When Sc2GaAl5 [Pmmm] is calculated with r2SCAN meta-GGA, the density ρ is 3.61 g/cc, the energy relative to the most stable decomposition products is -1 meV per atom, the atomization energy per atom is 4.10 eV/atom and the DOS at the Fermi level is 0.30 per eV per atom.
We ran r2SCAN meta-GGA on K₅Na₂LiSi₈ [Pbca] and found that its density ρ is 1.71 g/cc, its energy relative to the most stable decomposition products is 10 meV per atom and its atomization energy per atom is 2.97 eV/atom.
We ran r2SCAN meta-GGA on delafossite AgInO2 [R-3m] and found that its density ρ is 7.17 g/cc, its energy relative to the most stable decomposition products is -31 meV per atom and its atomization energy per atom is 3.98 eV/atom.
When Mg₂PbAs₂ [Pnma] is calculated with r2SCAN+rVV10, the density ρ is 5.26 g/cc, the energy relative to the most stable decomposition products is 71 meV per atom and the atomization energy per atom is 3.05 eV/atom.